Mg2BiAsO6 (space group Cmcm)
functional: HISS
calculated widest band gap in the vicinity of the Fermi level: 5.485 eV
calculated gap between the highest occupied and lowest unoccupied levels: 5.485 eV